First-principles data

monoclinic Cr2MnZnF8 (C2/m, #12), (100) surface, t_film = 3.4 Å by r2SCAN+rVV10 (remark: not the ground state) → workfunction 4.44 eV
Cs2InCrI3Cl3 (Fmm2) by PBEsol → average volume per atom 35.0 Å³ per atom
cubic Sc2Rh6B (Fm-3m, #225) by r2SCAN → unit-cell edge length a 7.965 Å, D_calc 9.442 g cm⁻³, mean nearest-neighbour distance 2.227 Å, shortest interatomic contact 2.058 Å
orthorhombic LuSBr (Pmmn, #59), I_S, 1 in every 8 substituted by r2SCAN+rVV10 → substitutional energy 2.59 eV